First-principles data

Compound & Space group & System & Functional & Result & experiment \\
\hline
LaAl$_{2}$BO$_{6}$ & R32 & - & PBE & density 4.820 g/cm³; mean distance to the nearest neighbour 1.715 Å; lattice constant a 5.034 Å; lattice constant c 14.12 Å; mean distance from the Al site to its 6 nearest neighbours 2.017 Å & - \\
Ga$_{4}$TeSe$_{2}$S & P3m1 & ordered P3m1 structure with 0% unlike-atom pairs & PBE+D3(BJ) & density 4.937 g/cm³; mean distance to the nearest neighbour 2.473 Å; lattice constant a 3.819 Å; lattice constant c 31.76 Å & - \\
Ni$_{4}$SnSi$_{3}$ & R3 & - & PBE & density 7.004 g/cm³; mean distance to the nearest neighbour 2.370 Å; lattice constant a 6.548 Å; lattice constant c 8.384 Å; mean distance from the Sn site to its 7 nearest neighbours 2.611 Å & - \\
TiMoSi$_{2}$ & Pmmm & - & LDA & density 6.013 g/cm³; mean distance to the nearest neighbour 2.536 Å; lattice constant a 3.233 Å; lattice constant b 3.907 Å; lattice constant c 4.373 Å; mean distance from the Mo site to its 12 nearest neighbours 2.729 Å & - \\
wurtzite cadmium selenide & - & - & r²SCAN & density 5.479 g/cm³; mean distance to the nearest neighbour 2.659 Å; lattice constant a 4.347 Å; lattice constant c 7.090 Å; mean distance from the Se site to its 4 nearest neighbours 2.661 Å & density = 5.74 g/cm³ (300 K), a = 4.299, c = 7.01 Å (wurtzite, 298 K) \\
Zn$_{2}$GeP$_{2}$Cl$_{2}$ & C2 & - & PBE & density 3.254 g/cm³; mean distance to the nearest neighbour 2.309 Å; lattice constant a 7.743 Å; lattice constant b 11.00 Å; lattice constant c 5.534 Å; β of the conventional cell 133.3 ° & - \\
La$_{2}$AlLuO$_{6}$ & Pm & - & PBE & density 5.679 g/cm³; mean distance to the nearest neighbour 2.034 Å; lattice constant a 5.863 Å; lattice constant b 3.857 Å; lattice constant c 7.962 Å; β of the conventional cell 110.8 ° & - \\
Pd4GeSn & P-6m2 & - & PBEsol & density 10.97 g/cm³; mean distance to the nearest neighbour 2.611 Å; lattice constant a 4.401 Å; lattice constant c 5.567 Å; mean distance from the Sn site to its 3 nearest neighbours 2.541 Å & - \\
In3B3Sb5As & P3m1 & - & PBE & density 6.102 g/cm³; mean distance to the nearest neighbour 2.504 Å; lattice constant a 3.493 Å; lattice constant c 27.32 Å; mean distance from the Sb site to its first shell of neighbours 2.566 Å & - \\
CdB$_{4}$Ge & Pmmm & - & r²SCAN & density 5.871 g/cm³; mean distance to the nearest neighbour 2.069 Å; lattice constant a 3.105 Å; lattice constant b 3.846 Å; lattice constant c 5.408 Å; mean distance from the Ge site to its 12 nearest neighbours 2.629 Å & - \\
WNbO4 & Cmmm & - & PBEsol & density 8.321 g/cm³; mean distance to the nearest neighbour 1.992 Å; lattice constant a 6.988 Å; lattice constant b 7.040 Å; lattice constant c 2.765 Å; mean distance from the W site to its 6 nearest neighbours 2.007 Å & - \\
RuGa & Pnma & - & r²SCAN & density 9.648 g/cm³; mean distance to the nearest neighbour 2.519 Å; lattice constant a 6.077 Å; lattice constant b 2.980 Å; lattice constant c 6.494 Å; mean distance from the Ru site to its 10 nearest neighbours 2.679 Å & - \\
HfTi$_{3}$Si$_{4}$ & Pm & ordered Pm structure with 40% unlike-atom pairs & r²SCAN & density 5.880 g/cm³; mean distance to the nearest neighbour 2.500 Å & - \\
MnFeCo6 & Fm-3m & - & PBE & density 8.670 g/cm³; mean distance to the nearest neighbour 2.505 Å; lattice constant a 7.086 Å; mean distance from the Co site to its 12 nearest neighbours 2.505 Å & - \\
Na$_{3}$VAs$_{2}$Cl$_{2}$ & Fmm2 & P = 2 GPa & PBE & density 3.055 g/cm³; mean distance to the nearest neighbour 2.450 Å; shortest distance from V to its first shell of neighbours 2.264 Å; longest distance from V to its first shell of neighbours 2.280 Å; change in volume -21.81 % & - \\
Al$_{2}$BiSe$_{4}$ & P4/nnc & - & r²SCAN & density 4.914 g/cm³; mean distance to the nearest neighbour 2.484 Å; lattice constant a 7.914 Å; lattice constant c 12.49 Å; mean distance from the Al site to its 4 nearest neighbours 2.404 Å & - \\
Pb2ZrTiO6 & P4mm & - & PBEsol & density 7.968 g/cm³; mean distance to the nearest neighbour 2.035 Å; lattice constant a 5.629 Å; lattice constant c 4.272 Å; shortest distance from Pb to another atom 2.517 Å & - \\
La$_{2}$YTi$_{3}$O$_{9}$ & P$\bar{3}$m1 & - & PBE & density 5.953 g/cm³; mean distance to the nearest neighbour 2.118 Å; lattice constant a 5.568 Å; lattice constant c 6.798 Å; mean distance from the Ti site to its 6 nearest neighbours 1.967 Å & - \\
Ga2NP & P-6m2 & - & PBE+D3(BJ) & density 3.919 g/cm³; mean distance to the nearest neighbour 2.091 Å; lattice constant a 3.622 Å; lattice constant c 6.879 Å; mean distance from the Ga site to its 3 nearest neighbours 2.091 Å & - \\
CdZnO2 & P3m1 & - & PBE & density 5.951 g/cm³; mean distance to the nearest neighbour 2.050 Å; lattice constant a 3.443 Å; lattice constant c 5.703 Å; mean distance from the Cd site to its 4 nearest neighbours 2.200 Å & - \\
thallium gallium disulfide (TlGaS$_{2}$) & P$\bar{6}$m2 & - & PBE+D3(BJ) & density 5.722 g/cm³; mean distance to the nearest neighbour 2.484 Å; lattice constant a 3.779 Å; lattice constant c 15.87 Å; mean distance from the Tl site to its 4 nearest neighbours 2.637 Å & TlGaS2 (C2/c): density = 5.72 g/cm³ (single crystal, 293 K) \\
In$_{2}$Sb$_{2}$S$_{3}$Te$_{3}$ & Cm & - & PBE+D3(BJ) & density 5.848 g/cm³; mean distance to the nearest neighbour 2.711 Å; lattice constant a 19.50 Å; lattice constant b 4.062 Å; lattice constant c 6.917 Å; β of the conventional cell 99.28 ° & - \\
MoN & P63mc & - & PBEsol & density 7.940 g/cm³; mean distance to the nearest neighbour 1.967 Å; lattice constant a 2.927 Å; lattice constant c 6.199 Å; mean distance from the Mo site to its 4 nearest neighbours 2.018 Å & MoN (hexagonal): density = 9.2 g/cm³ (298 K) \\
Ge5Sn & I-4m2 & - & r²SCAN & density 5.381 g/cm³; mean distance to the nearest neighbour 2.505 Å; lattice constant a 4.119 Å; lattice constant c 17.53 Å; mean distance from the Sn site to its 4 nearest neighbours 2.609 Å & - \\
6H-zinc sulphide & - & relaxed from P63mc polymorph 1 & r²SCAN & density 4.137 g/cm³; mean distance to the nearest neighbour 2.333 Å; lattice constant a 3.809 Å; lattice constant c 18.68 Å; shortest distance from Zn to another atom 2.332 Å & density = 4.099 g/cm³ (6H), a = 3.82, c = 18.71 Å (6H) \\
ε-iron monosilicide & - & ε_[001] = +2.4%, uniaxial & PBE & density 6.261 g/cm³; mean distance to the nearest neighbour 2.284 Å; shortest distance from Fe to its first shell of neighbours 2.284 Å; longest distance from Fe to its first shell of neighbours 2.759 Å; mean transverse strain -0.596 % & unstrained FeSi (P213): density = 6.16 g/cm³ (X-ray) \\
HgPdO$_{2}$ & Pmna & - & PBE & density 9.179 g/cm³; mean distance to the nearest neighbour 2.099 Å; lattice constant a 5.475 Å; lattice constant b 4.840 Å; lattice constant c 4.629 Å; mean distance from the Hg site to its 4 nearest neighbours 2.326 Å & - \\
BiFeO3 & R3c & spins alternating (0001) planes & PBEsol & density 8.521 g/cm³; mean distance to the nearest neighbour 2.019 Å & BiFeO3 (perovskite, R3c): density = 8.331 g/cm³ (from unit-cell volume) \\
GeSiO$_{4}$ & P2 & - & PBE & density 3.299 g/cm³; mean distance to the nearest neighbour 1.669 Å; lattice constant a 5.610 Å; lattice constant b 5.042 Å; lattice constant c 8.792 Å; β of the conventional cell 90.08 ° & - \\
CaCd$_{2}$ZnO$_{4}$ & Cm & - & PBE & density 5.131 g/cm³; mean distance to the nearest neighbour 2.100 Å; lattice constant a 11.29 Å; lattice constant b 7.269 Å; lattice constant c 8.380 Å; β of the conventional cell 132.1 ° & - \\
hafnium germanate (HfGeO$_{4}$) & P$\bar{4}$m2 & - & PBEsol & density 8.355 g/cm³; mean distance to the nearest neighbour 1.953 Å; lattice constant a 3.431 Å; lattice constant c 5.322 Å; mean distance from the Ge site to its 4 nearest neighbours 1.923 Å & - \\
indium (In) & Im$\bar{3}$m & - & PBEsol & density 7.471 g/cm³; mean distance to the nearest neighbour 3.212 Å; lattice constant a 3.709 Å; mean distance from the In site to its 8 nearest neighbours 3.212 Å & In (tetragonal, I4/mmm): density = 7.286 g/cm³ (calculated from X-ray cell) \\